formula & space group & method & remark & ΔE$_{mix}$ vs. P3m1 InGaSb$_{2}$ and P3m1 InAlSb$_{2}$ [meV per atom] \\
\hline
In3Al2GaSb6 & P31m & PBEsol0 & doubtful: it includes the strain energy of another functional's geometry & 0.028 \\